Calculated properties

crystal & case & functional & remark & energy relative to 0.625 perovskite SrTiO3 + 0.375 perovskite SrHfO3 [meV per formula unit] \\
\hline
Hf-doped SrTiO3 perovskite (3 Hf replacing Ti per 8 f.u.) & single SQS, relaxed to zero stress & DFT-LDA & not checked against measurements & 72.7 \\